Calculated properties

* otherwise bare amorphous InGaZnO₄ slab carrying 1.7 adsorbed HF per nm², 1.16 nm² cell: r2SCAN+rVV10 (remark: a rebuilt layer, which a real surface needn't reach; from a provisional projection; one patch of a glass that a learned potential made) ⟨ICOHP⟩ of intact Zn–O back bonds, before modification, surface Zn sites taking up 1 added F -2.29 eV, final-state average ICOHP of the unbroken back bonds to O of surface Zn atoms having 1 added F neighbors -2.10 eV
* initially bare α-quartz SiO2(0001), closed by siloxane bridges, after replacing 1.4 O per nm² by 2 Cl each, 1.44 nm² cell: r2SCAN+rVV10 (remark: a rebuilt layer, which a real surface needn't reach; from a provisional projection) ⟨ICOHP⟩ of intact Si–O back bonds, before modification, surface Si sites taking up 1 added Cl -9.12 eV, final-state average ICOHP of the unbroken back bonds to O of surface Si atoms having 1 added Cl neighbors -8.97 eV
* a rearranged form of amorphous Al2O3 with OH, after replacing 1.8 OH per nm² by Br, 1.11 nm² cell: r2SCAN+rVV10 (remark: a rebuilt layer, which a real surface needn't reach; from a provisional projection; one patch of a glass that a learned potential made) ⟨ICOHP⟩ of intact Al–O back bonds, before modification, surface Al sites taking up 1 added Br -5.83 eV, final-state average ICOHP of the unbroken back bonds to O of surface Al atoms having 1 added Br neighbors -4.98 eV
* hydroxylated monoclinic HfO₂(1̄11), with 2.3 terminal OH and 2.3 bridging OH per nm², after replacing 1.5 OH per nm² by Cl, 1.31 nm² cell: r2SCAN+rVV10 (remark: from a provisional projection) ⟨ICOHP⟩ of intact Hf–O back bonds, before modification, surface Hf sites taking up 1 added Cl -4.13 eV, final-state average ICOHP of the unbroken back bonds to O of surface Hf atoms having 1 added Cl neighbors -4.36 eV